DD-RSH-CAM gives Nb incorporated on the C sublattice in 4H-carborundum (Wyckoff 2a site, 4-fold coordinated by Si, mean neighbour distance 1.89 Å) a nearest-neighbour Nb–C distance, charge state +3 of 2.23 angstrom, an off-centre displacement of the Nb atom at charge +3 of 1.04 angstrom, a nearest-neighbour Nb–C distance, charge state +2 of 2.28 angstrom, an off-centre displacement of the Nb atom at charge +2 of 0.96 angstrom, a nearest-neighbour Nb–C distance, charge state +1 of 2.28 angstrom and an off-centre displacement of the Nb atom at charge +1 of 0.97 angstrom.